DFT results

- Zr3N4 (#227): DFT (r2SCAN) mean Bader basin volume (Zr) 11.4 Å³, mean Bader basin volume (N) 15.3 Å³
- TaVRu (#129): DFT (r2SCAN) mean Bader basin volume (Ta) 14.9 Å³, mean Bader basin volume (V) 11.4 Å³, mean Bader basin volume (Ru) 18.5 Å³
- C12H15ClO3 (#2): r²SCAN+rVV10 mean Bader basin volume (C) 9.0 Å³, mean Bader basin volume (H) 5.9 Å³, mean Bader basin volume (O) 15.2 Å³, mean Bader basin volume (Cl) 29.5 Å³
- Rb7GdFe6O2(PO4)8 (#2): r²SCAN+U mean Bader basin volume (Rb) 27.0 Å³, mean Bader basin volume (Gd) 14.8 Å³, mean Bader basin volume (Fe) 8.3 Å³, mean Bader basin volume (P) 2.8 Å³, mean Bader basin volume (O) 16.1 Å³
- SrLa4Al4TiO15 (#51): DFT (r2SCAN) mean Bader basin volume (Sr) 15.1 Å³, mean Bader basin volume (La) 16.7 Å³, mean Bader basin volume (Al) 3.1 Å³, mean Bader basin volume (Ti) 6.5 Å³, mean Bader basin volume (O) 11.8 Å³
- CaPd6Si4 (#187): DFT (r2SCAN) mean Bader basin volume (Ca) 12.6 Å³, mean Bader basin volume (Pd) 17.3 Å³, mean Bader basin volume (Si) 13.0 Å³
- TlMgPuCl6 (#163): r²SCAN+U mean Bader basin volume (Tl) 34.4 Å³, mean Bader basin volume (Mg) 5.6 Å³, mean Bader basin volume (Pu) 20.8 Å³, mean Bader basin volume (Cl) 34.7 Å³
- Sr2Ag4GaSn3 (#115): DFT (r2SCAN) mean Bader basin volume (Sr) 20.6 Å³, mean Bader basin volume (Ag) 24.5 Å³, mean Bader basin volume (Ga) 22.0 Å³, mean Bader basin volume (Sn) 28.1 Å³